DFT results

Compound; Space group; System; Theory; r2SCAN-calculated critical temperature for superconductivity at an electron doping level of 0.05 per atom [K]; r2SCAN superconducting transition temperature from anisotropic theory with 0.05 added electrons per atom [K]; e-ph coupling parameter for 0.05 excess electrons per atom using the r²SCAN functional; ω_log (r2SCAN, electron doping of 0.05 e/atom) [meV]
InGeSe; R-3m; carriers: electrons, per-atom: 0.05; r²SCAN; 3.4; 3.4; 0.79; 6.9